Computed values

hydroxylated wurtzite ZnO(0001), with 5.6 bridging OH per nm², reaction O-[C3H9Si]* + MoCl5 → O-MoCl4* + [C3H9Si]Cl at a full inhibitor layer of (dimethylamino)trimethylsilane (bound by SiMe3(NMe2) + H* → SiC3H9* + C2H7N; 2.8 per nm²), 1.44 nm² cell
functional: optB88-vdW//r2SCAN+rVV10
remark: not checked against measurements; a surface atom is drawn up, over an unknown barrier; may be too low, as electrons probably enter the slab's coarsely sampled conduction band; other bonds change too; the polar slab has an unscreened field
final-state energy with products adsorbed, relative to reactants at infinite separation: -2.07 eV
ΔE_r for non-interacting reactants going to non-interacting products: -1.89 eV